Computed values

crystal; space group; theory; density of states within about 0.2 eV of the Fermi level [states/eV per atom]; mean Fermi velocity [10⁵ m/s]; spin polarisation near the Fermi level [%]; largest spin moment on one atom [μB]
KMnTe₂; I-4m2; vdW-DF-C09; 0.387; 4.157; 99.87; 4.026